PBE predicts that Ge3C [R3m, no. 160] (pressure: 12 GPa) has a calculated band gap Eg of 0.00 eV.